Within r2SCAN+rVV10, the 121Sb Mössbauer spectrum of Cs₂HSb in Pnma, orthorhombic is found to have a Sb isomer shift δ (vs. InSb) of 0.65 mm/s, a signed quadrupole coupling constant (QCC) of Sb of -20.90 mm/s, a Vzz at the Sb nucleus of 47.7 ×10²¹ V/m² and a ηQ(Sb) of 0.02.
Within r2SCAN, the 121Sb Mössbauer spectrum of Sb₂SnZr₆ in P6̄2m, hexagonal is found to have a Sb isomer shift δ (vs. InSb) of 2.29 mm/s, a signed quadrupole coupling constant (QCC) of Sb of -2.33 mm/s, a Vzz at the Sb nucleus of 5.32 ×10²¹ V/m² and a ηQ(Sb) of 0.00.
The 121Sb Mössbauer spectrum of Cs2AgAlSb2 in Ibam was studied in r2SCAN+rVV10, where its Sb isomer shift δ (vs. InSb) equals 0.75 mm/s, its signed quadrupole coupling constant (QCC) of Sb equals 1.79 mm/s, its Vzz at the Sb nucleus equals -4.09 ×10²¹ V/m² and its ηQ(Sb) equals 0.94.
Within r2SCAN, the 121Sb Mössbauer spectrum of Ru₄Sb₁₂Th in Im3̄, cubic is found to have a Sb isomer shift δ (vs. InSb) of -0.19 mm/s, a signed quadrupole coupling constant (QCC) of Sb of 8.72 mm/s, a Vzz at the Sb nucleus of -19.9 ×10²¹ V/m² and a ηQ(Sb) of 0.32.
Within r2SCAN+rVV10, the 121Sb Mössbauer spectrum of InSb₃Te₄Y₈ in R3̄m, rhombohedral is found to have a Sb isomer shift δ (vs. InSb) of 1.65 mm/s, a signed quadrupole coupling constant (QCC) of Sb of -0.81 mm/s, a Vzz at the Sb nucleus of 1.85 ×10²¹ V/m² and a ηQ(Sb) of 0.72.
The 121Sb Mössbauer spectrum of GaHf₄Sb in P4/mcc, tetragonal was studied in r2SCAN, where its Sb isomer shift δ (vs. InSb) equals 1.67 mm/s, its signed quadrupole coupling constant (QCC) of Sb equals -10.92 mm/s, its Vzz at the Sb nucleus equals 24.9 ×10²¹ V/m² and its ηQ(Sb) equals 0.00.
The 121Sb Mössbauer spectrum of AuCsLiSb in R3m, rhombohedral was studied in r2SCAN+rVV10, where its Sb isomer shift δ (vs. InSb) equals 1.24 mm/s, its signed quadrupole coupling constant (QCC) of Sb equals 6.87 mm/s, its Vzz at the Sb nucleus equals -15.7 ×10²¹ V/m² and its ηQ(Sb) equals 0.00.
The 121Sb Mössbauer spectrum of ordered GaSb₀.₂₅As₀.₇₅ in P4̄3m, cubic was studied in r2SCAN+rVV10, where its Sb isomer shift δ (vs. InSb) equals 1.13 mm/s and its signed quadrupole coupling constant (QCC) of Sb equals 0.00 mm/s.
The 121Sb Mössbauer spectrum of Pd₁₂SbSc₃ in P4/mmm, tetragonal was studied in r2SCAN, where its Sb isomer shift δ (vs. InSb) equals 0.42 mm/s, its signed quadrupole coupling constant (QCC) of Sb equals -1.08 mm/s, its Vzz at the Sb nucleus equals 2.46 ×10²¹ V/m² and its ηQ(Sb) equals 0.00.
The 121Sb Mössbauer spectrum of BaPt2GeSb in P21/m was studied in r2SCAN, where its Sb isomer shift δ (vs. InSb) equals 0.79 mm/s, its signed quadrupole coupling constant (QCC) of Sb equals -3.61 mm/s, its Vzz at the Sb nucleus equals 8.25 ×10²¹ V/m² and its ηQ(Sb) equals 0.20.
Within r2SCAN+rVV10, the 121Sb Mössbauer spectrum of Bi₂La₄SbSe in P2/m, monoclinic is found to have a Sb isomer shift δ (vs. InSb) of 1.11 mm/s, a signed quadrupole coupling constant (QCC) of Sb of -0.76 mm/s, a Vzz at the Sb nucleus of 1.73 ×10²¹ V/m² and a ηQ(Sb) of 0.73.
Within r2SCAN+rVV10, the 121Sb Mössbauer spectrum of CsMgSbTe3 in Cmc21 is found to have a Sb isomer shift δ (vs. InSb) of -6.75 mm/s, a signed quadrupole coupling constant (QCC) of Sb of 0.72 mm/s, a Vzz at the Sb nucleus of -1.63 ×10²¹ V/m² and a ηQ(Sb) of 0.66.
The 121Sb Mössbauer spectrum of Br₆CuSbTl in C2, monoclinic was studied in r2SCAN+rVV10, where its Sb isomer shift δ (vs. InSb) equals -9.45 mm/s, its signed quadrupole coupling constant (QCC) of Sb equals -2.50 mm/s, its Vzz at the Sb nucleus equals 5.71 ×10²¹ V/m² and its ηQ(Sb) equals 0.03.
Within r2SCAN, the 121Sb Mössbauer spectrum of InRhSb in F4̄3m, cubic is found to have a Sb isomer shift δ (vs. InSb) of 0.21 mm/s and a signed quadrupole coupling constant (QCC) of Sb of 0.00 mm/s.
The 121Sb Mössbauer spectrum of Ca2HgSb in Amm2 was studied in r2SCAN+rVV10, where its Sb isomer shift δ (vs. InSb) equals 1.11 mm/s, its signed quadrupole coupling constant (QCC) of Sb equals 5.70 mm/s, its Vzz at the Sb nucleus equals -13.0 ×10²¹ V/m² and its ηQ(Sb) equals 0.04.
Within r2SCAN, the 121Sb Mössbauer spectrum of double perovskite Ba₂O₆SbY in Fm3̄m, cubic is found to have a Sb isomer shift δ (vs. InSb) of 8.43 mm/s and a signed quadrupole coupling constant (QCC) of Sb of 0.00 mm/s.
Within r2SCAN, the 121Sb Mössbauer spectrum of Ba₃O₉Sb₂Y in P3̄m1, trigonal is found to have a Sb isomer shift δ (vs. InSb) of 2.87 mm/s, a signed quadrupole coupling constant (QCC) of Sb of 2.44 mm/s, a Vzz at the Sb nucleus of -5.56 ×10²¹ V/m² and a ηQ(Sb) of 0.00.
The 121Sb Mössbauer spectrum of GaPt₄Sb in P4/mmm, tetragonal was studied in r2SCAN, where its Sb isomer shift δ (vs. InSb) equals 2.31 mm/s, its signed quadrupole coupling constant (QCC) of Sb equals 2.65 mm/s, its Vzz at the Sb nucleus equals -6.04 ×10²¹ V/m² and its ηQ(Sb) equals 0.00.
Within r2SCAN, the 121Sb Mössbauer spectrum of CoSb₂Sc₆ in P6̄2m, hexagonal is found to have a Sb isomer shift δ (vs. InSb) of 1.80 mm/s, a signed quadrupole coupling constant (QCC) of Sb of 0.55 mm/s, a Vzz at the Sb nucleus of -1.26 ×10²¹ V/m² and a ηQ(Sb) of 0.00.
The 121Sb Mössbauer spectrum of Na2AgSbCl6 in R3 was studied in r2SCAN+rVV10, where its Sb isomer shift δ (vs. InSb) equals -10.63 mm/s, its signed quadrupole coupling constant (QCC) of Sb equals -0.11 mm/s, its Vzz at the Sb nucleus equals 0.24 ×10²¹ V/m² and its ηQ(Sb) equals 0.00.
The 121Sb Mössbauer spectrum of SbSnTa₆ in Pm3̄, cubic was studied in r2SCAN, where its Sb isomer shift δ (vs. InSb) equals 3.73 mm/s and its signed quadrupole coupling constant (QCC) of Sb equals 0.00 mm/s.
Within r2SCAN+rVV10, the 121Sb Mössbauer spectrum of Cs2CuSb in Cmcm is found to have a Sb isomer shift δ (vs. InSb) of 1.27 mm/s, a signed quadrupole coupling constant (QCC) of Sb of 1.05 mm/s, a Vzz at the Sb nucleus of -2.39 ×10²¹ V/m² and a ηQ(Sb) of 0.47.
The 121Sb Mössbauer spectrum of GaPd₂Pt₇Sb₂ in Cmmm, orthorhombic was studied in r2SCAN, where its Sb isomer shift δ (vs. InSb) equals -0.36 mm/s, its signed quadrupole coupling constant (QCC) of Sb equals -2.50 mm/s, its Vzz at the Sb nucleus equals 5.70 ×10²¹ V/m² and its ηQ(Sb) equals 0.27.
The 121Sb Mössbauer spectrum of GeRh₂Sb in P2₁/m, monoclinic was studied in r2SCAN, where its Sb isomer shift δ (vs. InSb) equals 1.19 mm/s, its signed quadrupole coupling constant (QCC) of Sb equals 5.59 mm/s, its Vzz at the Sb nucleus equals 12.7 ×10²¹ V/m² and its ηQ(Sb) equals 0.98.